Calculated properties

Compound, Symmetry, System, Functional, Result
Te4S2O13, Pm, -, r2SCAN+D4, shear modulus 16 GPa; Young's modulus 41 GPa
Hf6N, Pmma, -, r2SCAN, magnetic moment 0.00 μB per atom
NiGeO3, R-3, -, r2SCAN, magnetic moment 0.00 μB per atom
Pd8Fe, Immm, -, r2SCAN, shear modulus 62 GPa; Young's modulus 168 GPa
Hf2TiC2, C2/m, (010) surface, r2SCAN, adsorption energy of whole H2O in r2SCAN -0.76 eV
InZnAsSe(11-20), R3m, -, band alignment in G0W0 (on r2SCAN's bands), ionisation energy by G0W0 5.83 eV; electron affinity by G0W0 at the most stable face 4.67 eV
Mg2Ag3AsO6, P6_3/mcm, start: HSE06, GW (G₀W₀@HSE06), calculated band gap 2.69 eV
Be3CaO4, Pmn2_1, -, r2SCAN, calculated band gap 5.33 eV
Zr6Sc6Sr2BaSb6S3, Immm, -, r2SCAN, volume 24.5 Å³ per atom
KBe6I13, R-3, (02-21) surface, r2SCAN+rVV10, surface energy 0.23 J/m²
CuLi2SiS4, Pmn2_1, -, HSE06, calculated band gap 1.22 eV
NaMg5Nb5O17(SO4), P1, -, r2SCANh, formation energy -2.74 eV per atom